Computed values

At the r2SCAN level, intermetallic TiCu2 (space group Cmcm) (uniaxially strained by +1.5% along [001]) shows a lattice constant a of 7.899 Å, a lattice constant b of 4.504 Å, a lattice constant c of 4.443 Å, a density of 7.352 g/cm³, a mean distance to the nearest neighbour of 2.562 Å and a shortest distance from Ti to its first shell of neighbours of 2.562 Å.
According to r2SCAN, Al4GaAsSb4 (space group Imm2) (at 2 GPa) has a lattice constant a of 4.258 Å, a lattice constant b of 21.29 Å, a lattice constant c of 5.997 Å, a density of 4.519 g/cm³, a mean distance to the nearest neighbour of 2.563 Å and a shortest distance from Al to its first shell of neighbours of 2.446 Å.
According to r2SCAN, niobium vanadium oxide (Nb3VO8) (space group Pmmm) has a lattice constant a of 3.013 Å, a lattice constant b of 6.742 Å, a lattice constant c of 6.808 Å, a density of 5.496 g/cm³ and a mean distance to the nearest neighbour of 1.997 Å.
According to PBEsol, intermetallic FeCo4Ga3 (space group R-3m) has a lattice constant a of 3.993 Å, a lattice constant c of 19.67 Å, a density of 9.187 g/cm³, a mean distance to the nearest neighbour of 2.425 Å, a shortest distance from Fe to its first shell of neighbours of 2.443 Å and a longest distance from Fe to its first shell of neighbours of 2.453 Å.